DFT results

compound & symmetry & system & functional & remark & result & expt. \\
\hline
alpha-Zn$_{3}$V$_{2}$O$_{8}$ & - & - & r²SCAN & - & shear modulus μ 52 GPa; elastic modulus 138 GPa & - \\
LiSi$_{2}$P$_{3}$(0 1 0) & Cc & - & r²SCAN & - & surface energy σ 0.81 J/m² & - \\
DyP & Fm-3m & (100) surface & r²SCAN & - & work function 4.11 eV & - \\
Li$_{2}$Cd$_{2}$O$_{3}$ & C2/m & - & HSE06 & - & computed smallest direct gap 1.82 eV & - \\
LaRu5 & P6/mmm & - & r²SCAN & - & formation energy per atom 0.17 eV atom⁻¹ & - \\
Cs$_{3}$CoF$_{5}$ & I4/mcm & - & HSE06 & - & computed smallest direct gap 5.11 eV; mass per unit volume 4.38 g cm⁻³; decomposition energy ΔE$_{d}$ (compound minus competing phases) 15 meV atom⁻¹ & - \\
Rb$_{4}$As$_{2}$S$_{5}$ & Cm & - & r2SCANh & the crystal is unstable & energy liberated on incorporation of O$_{2}$ 5.67 eV per molecule & - \\
SrLaMgRuO6 & Pc & transition: Néel & HSE06 fit to orders & - & Néel temperature in the mean-field approximation from a fit to HSE06 energies of magnetic configurations 39 K; Curie–Weiss temperature Θ$_{CW}$ from a spin-model fit to HSE06 energies of magnetic orders -100 K; spin-wave bandwidth (HSE06, total-energy mapping) 9 meV; spin-wave velocity v$_{sw}$ from exchange constants fitted to magnetic orders in HSE06 5.6 km/s & - \\
Gd$_{3}$YO$_{6}$ & Ia$\bar{3}$ & - & HSE06 & - & computed smallest direct gap 5.33 eV; mass per unit volume 7.02 g cm⁻³; decomposition energy ΔE$_{d}$ (compound minus competing phases) 0 meV atom⁻¹ & - \\
NaCo4B4 & P4_2/n, #86 & - & r²SCAN & - & bulk modulus 202 GPa & - \\
MoMn$_{3}$B$_{4}$ & Pm & - & r²SCAN & - & magnetic moment 0.91 μ_B/atom & - \\
CuSbSe & Pbcn & (100) surface & r²SCAN & - & surface energy σ 0.33 J/m² & - \\
LiMgAuSn & F$\bar{4}$3m & - & r2SCAN+rVV10 & - & bulk modulus 74 GPa & - \\
Rb$_{2}$MoS$_{4}$ & Pnma & - & r2SCAN+rVV10 & - & mass per unit volume 3.18 g cm⁻³; decomposition energy ΔE$_{d}$ (compound minus competing phases) -55 meV atom⁻¹; cohesion energy 3.99 eV atom⁻¹ & - \\
rocksalt YP & Fm$\bar{3}$m & - & r2SCAN+rVV10 & - & magnetic moment 0.00 μ_B/atom & - \\
Sr2FeAlO6 & Fm-3m & - & r2SCAN+U & - & maximum atomic magnetic moment μ$_{max}$ 2.70 μB; saturation magnetization 0.00 T; absolute spin polarisation at the Fermi level 0.00 %; ferromagnetic stabilization energy relative to the lowest competing magnetic order -5 meV per magnetic atom & - \\
Pd$_{5}$Se$_{8}$ & F$\bar{4}$3m & - & r²SCAN & - & upper band edge of the filled d manifold -1.78 eV & - \\
SrCoSbO$_{5}$ & P2$_{1}$/c & - & r²SCAN & - & maximum atomic magnetic moment μ$_{max}$ 1.67 μB; saturation magnetization 0.00 T; ferromagnetic stabilization energy relative to the lowest competing magnetic order -1.5 meV per magnetic atom & - \\
V$_{2}$SiO$_{5}$(0 0 1) & I4$_{1}$/amd & - & r²SCAN & - & ionization potential 4.59 eV & - \\
Ti$_{2}$Ge(1 1 2) & I4/mcm & - & r²SCAN & - & surface energy σ 1.96 J/m² & - \\
β-Mg2P2O7 & C2/m & - & r²SCAN & - & mass per unit volume 3.15 g cm⁻³; decomposition energy ΔE$_{d}$ (compound minus competing phases) -20 meV atom⁻¹; cohesion energy 5.50 eV atom⁻¹ & Mg2P2O7 (monoclinic, P21/c): density = 3.058 g/cm³ \\
vysotskite (PdS) & P42/m & - & r²SCAN & - & mass per unit volume 6.61 g cm⁻³; decomposition energy ΔE$_{d}$ (compound minus competing phases) -128 meV atom⁻¹; cohesion energy 3.99 eV atom⁻¹ & density = 6.7 g/cm³ (tetragonal, 298 K), cohesive energy = 3.8 eV per atom \\
BaCo$_{2}$Ge$_{2}$ & I4/mmm & - & r²SCAN & - & computed band-gap energy 0.00 eV & - \\
CaRu$_{2}$As$_{2}$(0 0 1) & I4/mmm & - & r2SCAN+rVV10 & - & work function 2.08 eV & - \\